Calculated properties

1. K2CaSnO4 in P2/m, Cl substituting for O (next to 1 Ca and 2 Sn), 1 in 16: HSE (remark: doubtful: it includes the strain energy of another functional's geometry) substitution energy 2.95 eV
2. Ga3AlP3As in Pmm2, neutral As vacancy, 32-atom cell: DFT-LDA (remark: doubtful: the moment doesn't fit the electron count, so bands are partly filled on this k-mesh) net spin moment of the cell 0.628 μB, largest spin moment on one atom 0.052 μB
3. Ti4CP2N in P-3m1, As substituting for P, 1 in 8: r2SCAN+SOC density of states within about 0.4 eV of the Fermi level 0.415 states/eV per atom
4. V4AgTe8 in F-43m, (001) surface, 5.4 Å film: GGA-PBEsol magnetic moment 0.22 μB per atom